Simulation summary

[r2SCAN+rVV10] a single Mo adatom on Mo(110) with Sb in a quarter of its top layer (remark: not checked against measurements; the added element's arrangement is assumed): activation energy for adatom exchange with a surface atom = 0.379 eV